First-principles data

r²SCAN run on MnNiP [P6̄2m] finished: bulk modulus = 142 GPa
r²SCAN run on zinc-blende BN finished: bulk modulus = 389 GPa; vs expt.: bulk modulus = 369 GPa (cubic)
r²SCAN run on ScMnC₂ [Amm2] finished: bulk modulus = 153 GPa
r²SCAN+U run on Fr3NiFe2O6 [P-3] finished: bulk modulus = 71 GPa
r²SCAN+rVV10 run on Mn₂InGaAl₂Te₆Se₂ [Pm] finished: bulk modulus = 35 GPa
r²SCAN+rVV10 run on KNaBi₄V₂O₁₂ [P1] finished: bulk modulus = 43 GPa
r²SCAN run on TiGeO4 [I41/a] finished: bulk modulus = 210 GPa
r²SCAN run on Y₃AcAu₄Sn₄ [P4̄3m] finished: bulk modulus = 82 GPa
r²SCAN run on Hf₃O [R3̄c] finished: bulk modulus = 158 GPa
r²SCAN run on Mn7Ge [Imm2] finished: bulk modulus = 61 GPa
r²SCAN+rVV10 run on HgAs₂O₆ [P3̄1m] finished: bulk modulus = 153 GPa
r²SCAN run on HoCrO₄ [P2₁/c] finished: bulk modulus = 120 GPa